When the (100) surface of Sr2Pt4Si3 (I-4m2) (8.3 Å film) is calculated with WC, the density of states N(E) averaged over approximately EF ± 0.2 eV is 0.547 states/eV per atom. We ran MACE-MPA-0 (machine-learned potential) on B4 C2 Ce2 Co1 Ir3 (#21) and found that its arithmetic mean of the Voigt and Reuss shear moduli is 71.58 GPa, its E_Hill is 191.7 GPa, its Γ-point frequency of the computational cell's topmost phonon branch is 1102 cm^-1, its excess enthalpy over a mechanical mixture of I4/mmm CeIr₂B₂C and I4/mmm CeCo₂B₂C is -4.555 meV per atom, its Poisson's ratio νH in the Hill approximation is 0.339 and its polycrystalline longitudinal elastic wave velocity vl is 5.157 km/s. When a (010)-oriented surface of Ag1 Cr1 Se3 Sn1 (#63) (21.5 Å film) is calculated with r²SCAN, the net magnetic moment μ is 0.50 μB per atom. When a (112̄0)-oriented surface of Au1 C2 Li1 (#187) (16.9 Å film) is calculated with GGA-PBEsol, the calculated bandgap energy is 0.87 eV. When Pb_Sb in C1 Sb2 Sc4 (#139) (1 in 10) is calculated with HSE, the substitution energy E_sub is 0.71 eV. We ran r²SCAN on As_S in Au1 Hg1 Rb1 S2 (#2) (1 in 12) and found that its calculated widest gap in the density of states around EF is 1.411 eV and its calculated E_LUMO − E_HOMO is 0.216 eV. We ran r²SCAN on a (001)-oriented surface of Ni1 Sb1 Te1 (#198) (6.3 Å film) and found that its calculated bandgap energy is 0.00 eV. When neutral Fe_Cu in Al2 Cu1 Fe1 Rh2 Ti2 (#115) (32-atom cell) is calculated with r²SCAN, the average outward breathing displacement of the defect's nearest neighbours is -0.032 Å and the greatest distance moved by any host atom is 0.045 Å. When Ca2RhN2 (I4/mmm) is calculated with SevenNet-0 (machine-learned potential) (remark: without LO-TO splitting), the ω_max(Γ) is 638 cm^-1. We ran LDA on a nanosheet of S4 Se2 Sn1 W2 (#8) (2 layers) (remark: doubtful) and found that its electron affinity is 5.41 eV. When a (001)-oriented surface of Ag3 In1 (#59) (15.3 Å film) is calculated with GGA-PBEsol, the work function Φ is 4.33 eV. When a (010)-oriented surface of As1 Ni1 S1 (#29) (5.6 Å film) is calculated with BEEF-vdW, the density of states N(E) averaged over approximately EF ± 0.2 eV is 0.898 states/eV per atom. We ran HISS on a (100)-oriented surface of Ga3 La1 Pt1 (#107) (4.3 Å film) and found that its calculated bandgap energy is 0.00 eV. We ran HISS on a (0001) film of NbNi3 (about 13 Å thick, with Ti for the outermost Nb) and found that its work function Φ is 4.70 eV. We ran GGA-PBEsol on Hg substituting for Ag in Ag2ZnSnS4 (I-42m) (1 in 8) and found that its substitution energy E_sub is 0.45 eV. We ran HSE on the (001) surface of InHBr (C2/m) (13.4 Å film) (remark: doubtful: it includes the strain energy of another functional's geometry) and found that its surface formation energy is 0.05 J/m².